* Bi2 In1 Pd7 Te2 (I4/mmm): DFT-r2SCAN partial DOS of Te 5p states at E_F per eV and Te atom 0.58
* C1 Ga1 Sc2 Ti1 (P4/mmm): DFT-r2SCAN partial DOS of Sc 3d states at E_F per eV and Sc atom 0.44, partial DOS of Ti 3d states at E_F per eV and Ti atom 1.22, partial DOS of Ga 4s states at E_F per eV and Ga atom 0.003, partial DOS of Ga 4p states at E_F per eV and Ga atom 0.014, partial DOS of C 2p states at E_F per eV and C atom 0.049
* Cu5 Ta1 Zn4 (P4/mmm): DFT-r2SCAN partial DOS of Ta 5d states at E_F per eV and Ta atom 1.17, partial DOS of Cu 3d states at E_F per eV and Cu atom 0.10, partial DOS of Zn 3d states at E_F per eV and Zn atom 0.007
* La4RhSn8 (Pmm2): DFT-r2SCAN partial DOS of La 5d states at E_F per eV and La atom 0.59, partial DOS of La 4f states at E_F per eV and La atom 0.075, partial DOS of Rh 4d states at E_F per eV and Rh atom 0.59, partial DOS of Sn 5s states at E_F per eV and Sn atom 0.028, partial DOS of Sn 5p states at E_F per eV and Sn atom 0.37